Simulation summary

Ga2Al2NP3 in P3m1, +3% [0001] uniaxial strain | HSE06 hybrid DFT | calculated minimum direct energy gap 0.632 eV | strain energy 8.936 meV per atom | tension-positive uniaxial stress 5.615 GPa
Mg3Sn3Se2Te4 in C2/m, +3% uniaxial strain along [001] | HSE06 hybrid DFT | calculated minimum direct energy gap 0.859 eV
ScAgV2O7 in C2 | LDA+U | calculated minimum direct energy gap 2.389 eV
BaInAlO4 in I4mm | DFT (PBEsol) | calculated minimum direct energy gap 1.339 eV
tetragonal barium tungstate, -1.2% [001] uniaxial strain | HSE06 hybrid DFT | calculated minimum direct energy gap 6.364 eV | strain energy 0.569 meV per atom | tension-positive uniaxial stress -0.718 GPa
Sn3SeTe2 in C2/c, on the lattice of Pb3SeTe2 | HSE06 hybrid DFT | calculated minimum direct energy gap 0.322 eV
SnSi5C6 in P-4m2 | DFT-LDA | calculated minimum direct energy gap 1.117 eV
NaSr2Fe2N3 in C2/c, under uniaxial strain of -4.5% in the [100] direction, other dimensions fixed | HSE06 hybrid DFT | calculated minimum direct energy gap 1.750 eV | maximum atom-resolved spin moment 3.003 μ_B
CClN in I4mm, at 6 GPa | vdW-DF3-opt2 | calculated minimum direct energy gap 3.812 eV
PbZn2O3 in Immm | HSE06 hybrid DFT | calculated minimum direct energy gap 2.898 eV | m_h* (harmonic average over directions) 0.716 mₑ
InAlTeSe2 in Cm, in the InAlTeS2 lattice | rVV10 | calculated minimum direct energy gap 0.479 eV
MgZnSSe in P63mc | r2SCAN meta-GGA | calculated minimum direct energy gap 2.579 eV
Ti4PtS10 in C2/m | rev-vdW-DF2 (remark: doubtful: the gap is so narrow that the bands may be crossed or inverted) | calculated minimum direct energy gap 0.209 eV
ZrTiSe2S2 in P2/m, (100) plane strained biaxially by +0.75% | HSE06+D3 | calculated minimum direct energy gap 0.992 eV | strain energy 0.978 meV per atom | mean in-plane stress σ_∥ (positive = tensile) 1.115 GPa
C4H9N7 in P21/m | PBEsol+D3(BJ) | calculated minimum direct energy gap 4.810 eV
HgSe (mercury selenide) in P3221, +1.6% [1-100] uniaxial strain | HSE06 hybrid DFT | calculated minimum direct energy gap 2.115 eV; vs experimental value: unstrained HgSe (F-43m): band gap = 0.0 eV (zero-gap material)